Crystal & Space group & Theory & Remark & net magnetization [μB per atom] \\
\hline
hexagonal NaNbO$_{2}$ & P6$_{3}$/mmc & r²SCANh & - & 0.0 \\
monoclinic dysprosium oxysulfate (Dy$_{2}$O$_{2}$(SO$_{4}$)) & C2/c & DFT (r2SCAN) & 4f moments left out & 0.0 \\